crystal; space group; case; functional; remark; result
hydroxylated α-Al2O3(0001) surface with 15.3 bridging OH groups per nm²; -; "band of the Si-O stretch of O bonded to two Al and Si (mixed with the skeletal bend at Si bonded to three C and O; one mode per cell) at the reacting site after the step O-H* + SiMe3(NMe2) → O-SiMe3* + HNMe2, simulation cell of 1.4 nm²"; DFT-PBEsol; the product may have lower forms; mean length of the stretching bonds 1.671 Å
tetragonal lead titanium oxide; -; Ru interstitial (Ru_{i}); r2SCAN with HSE06 band edges; "a lower state may be missing; less sure for a partly filled d or f shell; a charge may not be stable; the host's gap is unsure"; "transition level above valence band (+3/+2) 0.94 eV; transition level below conduction band (+3/+2) 2.12 eV"
a free-standing (100) film of 7 cation layers cut from rock salt (Fm-3m) MgO; -; 3×3 cell, bare; r2SCAN+rVV10; "the same calculation in HSE06 missed its lab check; the k-mesh can miss a band edge"; ionisation energy (from the bulk band edge, mean of both faces) 5.46 eV
methyl-terminated amorphous SiO2 with residual OH (2.8 Si-CH3 and 1.4 OH per nm²), a model of SiOCH; -; reaction OH* + EtOH → OEt* + H2O (EtOH = ethanol), supercell area of 1.45 nm²; r2SCAN+rVV10; "one patch of a glass that a learned potential made; the slab may have a lower form"; "Bader charge of the reacting Si atom at the transition state 3.35 e; Bader charge of the reacting H atom at the transition state 0.64 e"
baddeleyite-type hafnium dioxide; -; Li on the Hf site (Li_{Hf}), charge -2, spin 1/2, about C1 symmetry, nucleus: O with 3 Hf at 2.04 to 2.18 Å, 2.73 Å from the atom with the most spin; DFT-HSE06; this charge is never the stable one; "isotropic ¹⁷O hyperfine coupling a -9.44 MHz; axial ¹⁷O hyperfine coupling b (A∥ = a + 2b) -6.75 MHz; quadrupole coupling eQVzz/h of ¹⁷O 1.25 MHz; field-gradient asymmetry η 0.83; net spin on the atom (in its Voronoi cell) 0.037 electrons; net s spin on the atom (in its PAW sphere) 0.001 electrons"
W on Si's site in a stack of amorphous SiO2 between W(110) electrodes with 1.8 more O per nm²; -; 2.2 Å from the electrode surface plane at interface 1, coordinated by 4 O, 8.8×10¹³ cm⁻²; DFT-r2SCAN; "one site in one model; the defect moves or rebonds away from this site; includes another atom's leaving its site"; length of the W atom's shortest bond, to O 1.85 Å
La-doped wurtzite AlN with La on 16.7% of cation sites; -; fully relaxed Al40La8N48 supercell, one special quasi-random structure; r2SCAN+rVV10; -; "mean Bader charge of Al 2.48 e; mean Bader charge of La 1.81 e; mean Bader charge of N -2.37 e"
B2 AgLa; -; r²SCAN geometry; r2SCAN+SOC; the lattice has imaginary phonons at 295 K in one or more functionals; product ρλ of resistivity and mean free path (constant mean free path) 12.2 ×10⁻¹⁶ Ω m²
CHCHCCHCHO adsorbed on Cu(111); -; -; RPBE//rev-vdW-DF2; the same calculation in rev-vdW-DF2 missed its lab check; formation energy (against CH4(g), H2O(g) and H2(g)) 9.31 eV
breakdown of Mo(C2H4)F5 already adsorbed on molybdenum (110) into MoF5* and C2H4*; -; -; r2SCAN+rVV10//rev-vdW-DF2; the same calculation in rev-vdW-DF2 missed its lab check; activation barrier from the adsorbed reactant 0.03 eV
amorphous form of InGaZnO4; -; "Ga atom (bonded to 4 O; 3.81 Å from the defect) at an O vacancy (charge 0; the missing O was bonded to 2 Ga and 1 Zn; nearest metals Ga at 2.3 Å, Zn at 2.7 Å, Ga at 3.1 Å, Ga at 3.2 Å and Zn at 3.5 Å)"; DFT-r2SCAN; "not checked against measurements; a learned potential made the glass; includes a lasting rearrangement of the glass; with the core hole its sign may differ"; "initial-state Ga 1s binding-energy shift (relative to its element's mean in the defect-free film) 0.52 eV; initial-state Ga 1s binding-energy shift (relative to the same atom without the defect) 0.13 eV"
bare TiN(100); -; "reaction MoO2Cl2 → MoO2Cl* + Cl* at a full inhibitor layer of thiophene (bound by thiophene → C4H3S* + ½ H2; 3.9 per nm²), 1.78 nm² cell"; r2SCAN+rVV10; "not checked against measurements; an unconfirmed saddle; its electronic state is in doubt; other bonds change too"; "transition-state energy (relative to the separated reactants) -2.08 eV; shift of the transition-state energy by the inhibitor (inhibited less uninhibited surface, each at its best site) 1.88 eV"
O-site Cl dopant in amorphous InGaZnO (In/Ga/Zn = 3/2/1); -; charge -1, as a chloride ion, with two electrons trapped near it, with Cl bonded to In at 2.53 Å, Ga at 2.54 Å, In at 2.57 Å, In at 2.60 Å; DFT-r2SCAN; a learned potential made the glass; "highest harmonic wavenumber of the defect's atoms, with the host held 269 cm-1; Bader charge of that Cl -0.62 e"
gas-phase dissociative ionization e⁻ + AlMe(NH2)2 → AlMe(NH2) + NH2⁺ + 2 e⁻; -; -; PBE0-D3(BJ)//ωB97X-D3(BJ); not checked against measurements; thermochemical threshold energy at 0 K 15.49 eV
trigonal Te; P3121; interstitial As; DD-RSH-CAM; "an unsure finite-size correction; a lower state may be missing; spin-orbit coupling matters here, and is left out; a charge may not be stable; this method missed its lab check"; "transition level above valence band (+1/0) 0.27 eV; transition level below conduction band (+1/0) 0.17 eV; transition level above valence band (0/-1) 0.29 eV; transition level below conduction band (0/-1) 0.15 eV"
Si0.5Ge0.5(100)-(2×1), with one H on each dimer atom; -; "surface Si atom (bonded to H and 2 Ge, and to O of the adsorbate; 0.3 Å above the adsorbate-free surface's top heavy atom) beside adsorbed atomic O, coverage 0.82 per nm²"; r2SCAN on r2SCAN+rVV10 geometries; "one random arrangement of the alloy; a bond of the surface opens"; "Bader charge of Si (ground state) 1.74 e; Bader charge of Si (with the core hole, counting its charge) 0.97 e"
hydroxylated m-ZrO2(-111) surface (4.5 bridging OH/nm²); -; "reaction O-H* + MoCl5 → O-MoCl4* + HCl at a full inhibitor layer of acetylacetone (enol) (bound by Hacac + OH* → C5H7O2* + H2O; 3.0 per nm²), surface cell area 1.33 nm², p = 10 Pa"; transition-state theory on HSE06-D3(BJ)//r2SCAN+rVV10; "not checked against measurements; an unconfirmed saddle; the adsorbed precursor is ionized, so this holds only at about one per cell; with estimated vibrations"; "Arrhenius activation energy of the reaction from the adsorbed state (400 °C) 1.71 eV; log10 of the rate constant of the reaction from the adsorbed state in s⁻¹ (400 °C) -0.4"
wurtzite GaN carrying Be on the cation sublattice at 4.17% site occupancy and O on the anion sublattice at 4.17% site occupancy; -; stress-free, Ga46Be2N46O2 SQS supercell, one configuration, monodomain; DFT (LDA); not checked against measurements; "piezoelectric constant e33 0.85 C/m²; piezoelectric constant e31 -0.36 C/m²; piezoelectric constant e15 -0.23 C/m²; piezoelectric constant e31,f of a clamped film -0.56 C/m²"
bare (100)-oriented silicon surface with asymmetric dimers in a primitive (2×2) pattern; -; "C atom (bonded to H, 2 C and Co; one of 4 alike) of intact adsorbed CoCp(CO)2, surface coverage 0.85 nm⁻²"; PBEsol ΔSCF on r2SCAN+rVV10 geometries; "its lab check passed, but had no case like this; partly dissociated, with a bond stretched by over 18%; less sure, as electrons probably drifted into a level that the hole pulls down"; core-level C 1s binding energy (from the vacuum level of the adsorbate-free surface, calibrated to one measured line) 289.63 eV
Ge(OH)3–OGe(OH)3 + H3O⁺(aq) (Ge–O acid hydrolysis, GeO2 cluster model); -; associative attack at 1 molar etchant, with 3 more water molecules included explicitly; ωB97M-V/C-PCM//B3LYP-D4; "this method missed its lab check; probably too high, as the hydronium must stay beside the bond"; "Gibbs energy of the reactant complex relative to the separated reactants (25 °C) 40.8 kJ/mol; Gibbs energy of the first intermediate relative to the separated reactants (adduct, 25 °C) 66.8 kJ/mol; Gibbs energy of the second intermediate relative to the separated reactants (adduct, 25 °C) 50.7 kJ/mol; Gibbs energy of the third transition state relative to the separated reactants (H transfer, 25 °C) 61.0 kJ/mol; Gibbs energy of the third intermediate relative to the separated reactants (adduct, 25 °C) 57.8 kJ/mol; Gibbs energy of the fourth transition state relative to the separated reactants (Ge-O breaks, 25 °C) 49.5 kJ/mol"
In-Ga-Zn oxide (amorphous, 1:1:4 metal atomic ratio); -; O atom (neighbours Ga at 1.85 Å (which has 4 O), Zn at 2.01 Å (4 O), Zn at 2.01 Å (5 O), Zn at 2.03 Å (4 O)), defect-free, melt-quenched sample 4, broadened by 1 eV, energy scale aligned to the experimental peak of ZnO; LAK with a full core hole on r2SCAN geometries; "such values missed their lab check; a learned potential made the glass"; "onset of the O K-edge absorption (where the cross-section reaches 0.25 Mb) 532.44 eV; centroid of the O K-edge absorption (over 528 to 548 eV) 538.60 eV; peak energy of the O K-edge absorption (1st of 2 peaks) 534.7 eV; peak energy of the O K-edge absorption (2nd of 2 peaks) 536.8 eV"
a-Si2N2O surface with 1.7 NH2 nm⁻², 3.4 OH nm⁻² and 3.4 NH nm⁻²; -; reaction O-H* + Si3H8 → O-SiH2(SiH3)* + SiH4, surface cell area 1.18 nm², p = 10 Pa; transition-state theory on HSE06-D3(BJ)//r2SCAN+rVV10; "r2SCAN+rVV10 missed its lab check on sticking probabilities; its edge-sharing tetrahedra may be unusually reactive; one patch of a glass that a learned potential made; the slab has a lower form; with estimated vibrations"; "log10 of the net rate per site in s⁻¹, ignoring competing reactions (150 °C) -11.7; log10 of the net rate per site in s⁻¹, ignoring competing reactions (250 °C) -9.8; log10 of the net rate per site in s⁻¹, ignoring competing reactions (350 °C) -8.4; log10 of the net rate per site in s⁻¹, ignoring competing reactions (450 °C) -7.4"
β-Si3N4(0001) with Si-H and NH surface densities of 6.0 and 6.0 nm⁻²; -; reaction Si-H* + aniline → Si-NHPh* + H2, supercell area of 1.50 nm²; HSE06-D3(BJ)//r2SCAN+rVV10; not checked against measurements; "reaction energy (from the separated reactants to the adsorbed products) -0.79 eV; reaction energy (from the separated reactants to the separated products) -0.67 eV; desorption energy of the gaseous product 0.11 eV"
the gas-phase dissociation Me2CO → CH3C(O)CH2 + H; -; parent molecule: acetone; CCSD(T)//ωB97X-D3(BJ); not checked against measurements; bond dissociation energy at 0 K 4.11 eV
tin at the coincidence-lattice interface of copper (111) with the (0001) face of β-phase Si3N4; -; one impurity atom per 0.50 nm², near-coincidence match of 9:1 surface cells, in-plane rotation 0°, misfit accommodated by straining Si3N4 -0.3% and -0.3%; DFT-PBEsol; "the same calculation in r2SCAN missed its lab check; an idealized interface, with no sites tried inside the Si3N4; the conductor would break within itself first; the fracture surfaces are metastable; includes a transfer of charge that parted faces wouldn't have"; Rice-Wang change in the work of separation per solute atom (negative if embrittling) (solute on the Si3N4 fracture surface) -0.58 eV
the gas-phase dissociation ZrHCl3⁺ (rearranged) → ZrCl3⁺ + H; -; -; ωB97M-V//ωB97X-D3(BJ); not checked against measurements; dissociation energy at 0 K 0.95 eV
O-site N in amorphous Ga-Zn mixed oxide ([Ga]:[Zn] = 1:1); -; O site originally coordinated by Ga (1.91 Å) and three Zn (1.98, 2.00 and 2.02 Å); DD-PBE0; "a learned potential made the glass; not checked against measurements, and a related check on crystals missed; a single hole may be bound too weakly; one site in one model"; effective correlation energy U -0.33 eV
RuAl (ruthenium aluminide); Pm-3m; B interstitial (B_{i}); LAK + defect scattering theory; not checked against measurements; residual resistivity in the dilute limit 3.17 μΩ cm per at.%
amorphous Al3O3N network; -; one H2 molecule, at the bottleneck of one simulation cell, within a ring of 4 Al and 4 O, centered 1.89 Å from the nearest atom of the unperturbed glass, shortest contact H···O 1.96 Å; transition-state theory on r2SCAN+rVV10; "not checked against measurements; a learned potential made the glass; bonds of the glass change; for the intact gas, which may also react with the glass; uncertain by an order of magnitude or more; a real film may be far more permeable"; "log10 of the permeability in mol/(m s Pa) (that cell's, dilute gas, 25 °C) -57.9; log10 of the permeability in mol/(m s Pa) (that cell's, dilute gas, 200 °C) -41.6; log10 of the permeability in mol/(m s Pa) (that cell's, dilute gas, 400 °C) -33.4"
H-terminated Si(001)-(2×1) apart from the reaction site, with one As atom in the nearest equivalent top-layer site not bonded to the reaction site; -; reaction Si2H6(g) → SiH3* + SiH3* (dissociative adsorption) at the two atoms of one dimer (bare Si and bare Si), hydrogen-free arsenic atom, 2.36 nm² lateral cell; transition-state theory on HSE06-D3(BJ)//r2SCAN+rVV10; r2SCAN+rVV10 missed its lab check on barriers; "log10 of the rate constant of crossing the barrier in s⁻¹ (from the adsorbed state, 800 °C) 10.2; log10 of the rate constant of crossing the barrier in s⁻¹ (from the adsorbed state, 1000 °C) 10.6"
organosilicate glass (SiCOH) with CH2 as a quarter of its bridges (modelled as Si32C16O48H32); -; reaction Si-C + HCl → Si-Cl + H-C of one molecule with one Si-C bond, at one 1.87 Å bond picked for a low transition state, with the attacked Si bonded to 2 O and 2 C, and the leaving C to 2 H and 2 Si at angles of 109°, 110° and 111° to the bond, at the transition state; r2SCAN+rVV10; the glass is a bond-switching model; "imaginary wavenumber with the rest of the glass held still 93 cm-1; distance from the attacked Si to the leaving C 2.38 Å; distance from the attacked Si to the molecule's Cl 2.86 Å; distance from the molecule's Cl to the transferred H 2.17 Å; distance from the leaving C to the transferred H 1.16 Å"
In-Ga-Zn oxide (amorphous, 2:3:1 metal atomic ratio); -; "In atom (with a share of the trapped electrons; neighbours O at 2.15, 2.17, 2.18, 2.22 and 2.31 Å; nearest metal Ga at 2.84 Å; 2.53 Å from the defect) at an O vacancy holding one H (charge -1; as H on metal; the missing O was bonded to 1 In and 2 Ga; nearest metals Ga at 1.6 Å, Ga at 2.2 Å, In at 2.5 Å, Ga at 2.7 Å and Ga at 3.5 Å)"; DFT-r2SCAN; "a learned potential made the glass; it may ionize in a larger cell; metals trap two of the electrons, and in HSE06 such forms are almost never as stable as charge +1"; gain of s electrons in the atom's sphere (relative to the same atom without the defect) 0.06